rhombohedral intermetallic FePt2Ni4 [R-3m] by EAM (force field) → bulk modulus 181 GPa
orthorhombic SrLa3Si8 (strontium lanthanum silicide) [C222] by MACE-MPA-0 (machine-learned potential) → bulk modulus 73 GPa
trigonal Mg3Si2GeN3P3 [P31m] by MACE-MPA-0 (machine-learned potential) → bulk modulus 98 GPa
monoclinic BiSb3Se3Te3 [Cm] by PET-MAD-S 1.6+D3(BJ) (machine-learned potential) → bulk modulus 32 GPa
Zn4Hg4S4TeSe3 [P3m1] by Stillinger-Weber (force field) → bulk modulus 70 GPa
monoclinic RbKRe4As4 (rubidium potassium rhenium arsenide) [C2/m] by PET-OMat-S (machine-learned potential) (remark: doubtful: it relaxed to a cell whose proportions differ from the given one's by over 8%) → bulk modulus 75 GPa
rhombohedral Sc3In2GaN6 (scandium indium gallium nitride) [R3] by r2SCAN+D3(BJ) → bulk modulus 147 GPa
orthorhombic In4PAs2Sb [Pmm2] by MACE-MPA-0 (machine-learned potential) → bulk modulus 51 GPa
trigonal SnSi5Ge6 [P3m1] by GFN1-xTB (tight binding) → bulk modulus 72 GPa
monoclinic MgCdZn2O4 (magnesium cadmium zinc oxide) [Cm] by PBE → bulk modulus 113 GPa
rhombohedral ordered Hf0.2Ti0.8N [R-3m] by PET-MAD-S 1.6 (machine-learned potential) → bulk modulus 247 GPa
triclinic CaCdZn2Br8 (calcium cadmium zinc bromide) [P-1] by PET-OMAD-S+D3(BJ) (machine-learned potential) → bulk modulus 26 GPa